crystal & symmetry & system & functional & result \\
\hline
GeSi8C & R3m & Pb substituting for Si (site 1 of 8), 1 in 32 & r²SCAN & mean density of states in a window of roughly ±0.4 eV centred on EF 0.085 states/eV per atom \\
tetragonal Cd2GeSe4 & I-42m, no. 121 & (101) slab, 21.0 Å film & r2SCAN+rVV10 & calculated bandgap energy 1.7 eV \\
InRuSc & - & (10-10)-oriented film, about 11 Å thick (on the ordered crystal's own axes), with Ge for the outermost In & HSE03 & workfunction 4.2 eV \\
tetragonal InRh2Mn & P4/mmm, no. 123 & Cd replacing In, under -1% of biaxial strain in the (001) plane, 1 in 8 & GGA-PBEsol & lattice constant a 3.059 Å; lattice constant c 6.273 Å; average bond length at the dopant site (14 nearest neighbors) 2.898 Å; change in cell volume per atom 0.039 % \\